We ran r2SCAN on the niobium cobalt germanide Nb₅Co₄Ge in C2/m and found that its heat of formation is -0.15 eV/atom.

We ran r2SCAN+U on Ni2MoO4 in Fd-3m and found that its heat of formation is -1.47 eV/atom.

When the lanthanum iron phosphide LaFe₅P₃ in P4mm is calculated with r2SCAN, the heat of formation is -0.51 eV/atom.

When zinc aluminum selenide (ZnAl₂Se₄) in P-3m1 is calculated with r2SCAN, the heat of formation is -0.84 eV/atom.

When Co₂SiPN₄ in I-4 is calculated with r2SCAN, the heat of formation is -0.50 eV/atom.

We ran r2SCAN on InAlSn intermetallic in P6₃/mmc and found that its heat of formation is 0.19 eV/atom.

When the ruthenium vanadium oxide RuV₂O₅ in P-1 is calculated with r2SCAN+U, the heat of formation is -2.07 eV/atom.

When MgRu₅ intermetallic in Pbcm (NM calculation) is calculated with r2SCAN, the heat of formation is 0.09 eV/atom.

When the strontium manganese tungsten oxide SrMnWO₆ in P-31c is calculated with r2SCAN+U, the heat of formation is -2.46 eV/atom.

When AlC in P42/mnm is calculated with r2SCAN+rVV10, the heat of formation is 0.13 eV/atom.

When the manganese rhodium gallium silicide Mn₄Rh₂GaSi in P-4m2 is calculated with r2SCAN, the heat of formation is -0.49 eV/atom.

When the vanadium gold beryllium antimonide VAu₅BeSb₃ in Pm is calculated with r2SCAN+rVV10, the heat of formation is 0.01 eV/atom.